Q: What does PBEsol give for MgSi₂ in P-3m1?
A: The cell volume per atom is 19 Å³ per atom.